DFT results

C15 Al2Ca, r2SCAN-optimized geometry; hybrid DFT (HSE06); ballistic conductance per area (across the (001) plane): 0.662 ×10¹⁵ S/m²; ballistic conductance per area (across the (110) plane): 0.658 ×10¹⁵ S/m²; ballistic conductance per area (across the (111) plane): 0.611 ×10¹⁵ S/m²
W2NiB2 (No. 71), r2SCAN-relaxed structure, a < b < c; LAK; ballistic conductance per area (across the (001) plane): 0.420 ×10¹⁵ S/m²; ballistic conductance per area (across the (100) plane): 0.415 ×10¹⁵ S/m²; ballistic conductance per area (across the (010) plane): 0.416 ×10¹⁵ S/m²; ballistic conductance per area (across the (110) plane): 0.423 ×10¹⁵ S/m²; ballistic conductance per area (across the (101) plane): 0.416 ×10¹⁵ S/m²; ballistic conductance per area (across the (011) plane): 0.415 ×10¹⁵ S/m²
IrPdB (No. 43), after r2SCAN structural relaxation, unit cell with c < a < b; DFT (r2SCAN); ballistic conductance per area (across the (111) plane): 0.464 ×10¹⁵ S/m²
Y2CdGe2 (P4/mbm), r2SCAN structure; r²SCAN + SOC; ballistic conductance per area (across the (001) plane): 0.290 ×10¹⁵ S/m²; ballistic conductance per area (across the (100) plane): 0.198 ×10¹⁵ S/m²; ballistic conductance per area (across the (110) plane): 0.198 ×10¹⁵ S/m²; ballistic conductance per area (across the (101) plane): 0.284 ×10¹⁵ S/m²; ballistic conductance per area (across the (111) plane): 0.275 ×10¹⁵ S/m²
Sr2PbGe2 (No. 65), geometry optimized at the r²SCAN level, axis convention a < c < b; r²SCAN + SOC; ballistic conductance per area (across the (111) plane): 0.314 ×10¹⁵ S/m²
La3Sn4 (Cmcm), r2SCAN structure, axes a < b < c; LAK; ballistic conductance per area (across the (111) plane): 0.209 ×10¹⁵ S/m²
C14 ReBe2, r2SCAN-optimized geometry; LAK; ballistic conductance per area (across the (0001) plane): 0.879 ×10¹⁵ S/m²; ballistic conductance per area (across the (10-10) plane): 0.712 ×10¹⁵ S/m²; ballistic conductance per area (across the (11-20) plane): 0.712 ×10¹⁵ S/m²; ballistic conductance per area (across the (10-11) plane): 0.772 ×10¹⁵ S/m²
CrB-type ScSi; TASK (remark: not checked against measurements); ballistic conductance per area (across the (001) plane): 0.811 ×10¹⁵ S/m²; ballistic conductance per area (across the (100) plane): 0.239 ×10¹⁵ S/m²; ballistic conductance per area (across the (010) plane): 0.311 ×10¹⁵ S/m²; ballistic conductance per area (across the (110) plane): 0.257 ×10¹⁵ S/m²; ballistic conductance per area (across the (101) plane): 0.619 ×10¹⁵ S/m²; ballistic conductance per area (across the (011) plane): 0.765 ×10¹⁵ S/m²
LaPd3S4 (No. 223), r2SCAN-optimized geometry; DFT (PBEsol); ballistic conductance per area (across the (001) plane): 0.239 ×10¹⁵ S/m²; ballistic conductance per area (across the (110) plane): 0.264 ×10¹⁵ S/m²; ballistic conductance per area (across the (111) plane): 0.276 ×10¹⁵ S/m²
ScAg2 (No. 139), r2SCAN-optimized geometry; LAK; ballistic conductance per area (across the (001) plane): 0.414 ×10¹⁵ S/m²; ballistic conductance per area (across the (100) plane): 0.434 ×10¹⁵ S/m²; ballistic conductance per area (across the (110) plane): 0.480 ×10¹⁵ S/m²; ballistic conductance per area (across the (101) plane): 0.449 ×10¹⁵ S/m²; ballistic conductance per area (across the (111) plane): 0.471 ×10¹⁵ S/m²
Rh5Ga2As (No. 55), after r2SCAN structural relaxation, unit cell with c < a < b; DFT (PBEsol); ballistic conductance per area (across the (111) plane): 0.448 ×10¹⁵ S/m²
ZrNiSb (No. 62), r2SCAN-relaxed structure, b < a < c; hybrid DFT (HSE06); ballistic conductance per area (across the (111) plane): 0.327 ×10¹⁵ S/m²
LaZn2 (Imma), r2SCAN structure, axes a < c < b; DFT (PBEsol); ballistic conductance per area (across the (001) plane): 0.483 ×10¹⁵ S/m²; ballistic conductance per area (across the (100) plane): 0.525 ×10¹⁵ S/m²; ballistic conductance per area (across the (010) plane): 0.540 ×10¹⁵ S/m²; ballistic conductance per area (across the (110) plane): 0.558 ×10¹⁵ S/m²; ballistic conductance per area (across the (101) plane): 0.516 ×10¹⁵ S/m²; ballistic conductance per area (across the (011) plane): 0.520 ×10¹⁵ S/m²
MoGe2 (No. 62), r2SCAN-relaxed structure, b < a < c; DFT (PBEsol); ballistic conductance per area (across the (111) plane): 0.103 ×10¹⁵ S/m²
Ni3AuSi6 (No. 166), r2SCAN-optimized geometry; r²SCAN + SOC; ballistic conductance per area (across the (0001) plane): 0.226 ×10¹⁵ S/m²; ballistic conductance per area (across the (10-10) plane): 0.516 ×10¹⁵ S/m²; ballistic conductance per area (across the (11-20) plane): 0.492 ×10¹⁵ S/m²; ballistic conductance per area (across the (10-11) plane): 0.514 ×10¹⁵ S/m²
B19 MoIr; TASK (remark: not checked against measurements); ballistic conductance per area (across the (001) plane): 0.906 ×10¹⁵ S/m²; ballistic conductance per area (across the (100) plane): 1.10 ×10¹⁵ S/m²; ballistic conductance per area (across the (010) plane): 1.15 ×10¹⁵ S/m²; ballistic conductance per area (across the (110) plane): 1.19 ×10¹⁵ S/m²; ballistic conductance per area (across the (101) plane): 1.06 ×10¹⁵ S/m²; ballistic conductance per area (across the (011) plane): 1.12 ×10¹⁵ S/m²
BaMo3Se3 (No. 176), r2SCAN-optimized geometry; DFT (r2SCAN); ballistic conductance per area (across the (0001) plane): 0.345 ×10¹⁵ S/m²; ballistic conductance per area (across the (10-10) plane): 0.0563 ×10¹⁵ S/m²; ballistic conductance per area (across the (11-20) plane): 0.0558 ×10¹⁵ S/m²; ballistic conductance per area (across the (10-11) plane): 0.310 ×10¹⁵ S/m²
Lu2Ni12As7 (No. 174), r2SCAN-optimized geometry; r²SCAN + SOC; ballistic conductance per area (across the (0001) plane): 0.408 ×10¹⁵ S/m²; ballistic conductance per area (across the (10-10) plane): 0.177 ×10¹⁵ S/m²; ballistic conductance per area (across the (11-20) plane): 0.178 ×10¹⁵ S/m²; ballistic conductance per area (across the (10-11) plane): 0.382 ×10¹⁵ S/m²
NaHg (No. 63), after r2SCAN structural relaxation, unit cell with c < a < b; r²SCAN + SOC; ballistic conductance per area (across the (111) plane): 0.404 ×10¹⁵ S/m²
weberite-type Ag2Te2O7, geometry optimized at the r²SCAN level, axis convention a < c < b; DFT (PBEsol) (remark: it has a gap, or nearly one, in some functional, so may be no metal); ballistic conductance per area (across the (111) plane): 0.0560 ×10¹⁵ S/m²
CsAgCl3 (I4/mmm), r2SCAN structure; r²SCAN + SOC (remark: without dispersion, so weakly bound layers or chains may lie too far apart); ballistic conductance per area (across the (001) plane): 0.0596 ×10¹⁵ S/m²; ballistic conductance per area (across the (100) plane): 0.127 ×10¹⁵ S/m²; ballistic conductance per area (across the (110) plane): 0.121 ×10¹⁵ S/m²; ballistic conductance per area (across the (101) plane): 0.117 ×10¹⁵ S/m²; ballistic conductance per area (across the (111) plane): 0.120 ×10¹⁵ S/m²
Nb5Ge3B (No. 193), r2SCAN-optimized geometry; hybrid DFT (HSE06); ballistic conductance per area (across the (0001) plane): 0.521 ×10¹⁵ S/m²; ballistic conductance per area (across the (10-10) plane): 0.422 ×10¹⁵ S/m²; ballistic conductance per area (across the (11-20) plane): 0.428 ×10¹⁵ S/m²; ballistic conductance per area (across the (10-11) plane): 0.474 ×10¹⁵ S/m²
Pt3Sb2 (No. 72), after r2SCAN structural relaxation, unit cell with c < a < b; DFT (PBEsol); ballistic conductance per area (across the (001) plane): 0.337 ×10¹⁵ S/m²; ballistic conductance per area (across the (100) plane): 0.280 ×10¹⁵ S/m²; ballistic conductance per area (across the (010) plane): 0.318 ×10¹⁵ S/m²; ballistic conductance per area (across the (110) plane): 0.315 ×10¹⁵ S/m²; ballistic conductance per area (across the (101) plane): 0.319 ×10¹⁵ S/m²; ballistic conductance per area (across the (011) plane): 0.342 ×10¹⁵ S/m²
Y2Ni12P7 (No. 174), r2SCAN-optimized geometry; DFT (r2SCAN); ballistic conductance per area (across the (0001) plane): 0.414 ×10¹⁵ S/m²; ballistic conductance per area (across the (10-10) plane): 0.167 ×10¹⁵ S/m²; ballistic conductance per area (across the (11-20) plane): 0.168 ×10¹⁵ S/m²; ballistic conductance per area (across the (10-11) plane): 0.386 ×10¹⁵ S/m²
Lu5Tl3 (No. 193), r2SCAN-optimized geometry; LAK; ballistic conductance per area (across the (0001) plane): 0.237 ×10¹⁵ S/m²; ballistic conductance per area (across the (10-10) plane): 0.253 ×10¹⁵ S/m²; ballistic conductance per area (across the (11-20) plane): 0.258 ×10¹⁵ S/m²; ballistic conductance per area (across the (10-11) plane): 0.261 ×10¹⁵ S/m²
La4Pb3 (No. 220), r2SCAN-optimized geometry; DFT (PBEsol) (remark: its Fermi surface is small, so slight doping could change this greatly; it has a gap, or nearly one, in some functional, so may be no metal); ballistic conductance per area (across the (001) plane): 0.0180 ×10¹⁵ S/m²; ballistic conductance per area (across the (110) plane): 0.0164 ×10¹⁵ S/m²; ballistic conductance per area (across the (111) plane): 0.0169 ×10¹⁵ S/m²
Li2PdIn (No. 216); hybrid DFT (HSE06) (remark: not checked against measurements); ballistic conductance per area (across the (001) plane): 0.857 ×10¹⁵ S/m²; ballistic conductance per area (across the (110) plane): 0.818 ×10¹⁵ S/m²; ballistic conductance per area (across the (111) plane): 0.844 ×10¹⁵ S/m²; ballistic conductance per area (mean over all planes): 0.839 ×10¹⁵ S/m²
CrB-type TaB, after r2SCAN structural relaxation, unit cell with c < a < b; hybrid DFT (HSE06); ballistic conductance per area (across the (111) plane): 0.490 ×10¹⁵ S/m²
CaPtAs (No. 109), r2SCAN-optimized geometry; DFT (PBEsol); ballistic conductance per area (across the (001) plane): 0.171 ×10¹⁵ S/m²; ballistic conductance per area (across the (100) plane): 0.330 ×10¹⁵ S/m²; ballistic conductance per area (across the (110) plane): 0.370 ×10¹⁵ S/m²; ballistic conductance per area (across the (101) plane): 0.330 ×10¹⁵ S/m²; ballistic conductance per area (across the (111) plane): 0.370 ×10¹⁵ S/m²
NbO (Pm-3m), r2SCAN structure; hybrid DFT (HSE06); ballistic conductance per area (across the (001) plane): 0.577 ×10¹⁵ S/m²; ballistic conductance per area (across the (110) plane): 0.563 ×10¹⁵ S/m²; ballistic conductance per area (across the (111) plane): 0.541 ×10¹⁵ S/m²
MoP2 (Cmc21), r2SCAN structure, axes a < c < b; LAK; ballistic conductance per area (across the (111) plane): 0.157 ×10¹⁵ S/m²
YIr3B2 (No. 191), r2SCAN-optimized geometry; hybrid DFT (HSE06); ballistic conductance per area (across the (0001) plane): 0.511 ×10¹⁵ S/m²; ballistic conductance per area (across the (10-10) plane): 0.320 ×10¹⁵ S/m²; ballistic conductance per area (across the (11-20) plane): 0.320 ×10¹⁵ S/m²; ballistic conductance per area (across the (10-11) plane): 0.473 ×10¹⁵ S/m²